DFT results

* RhSeI (No. 216): r2SCAN atomic volume 27.2 Å³ per atom
* Si5TeO12 (No. 5): r2SCAN atomic volume 15.6 Å³ per atom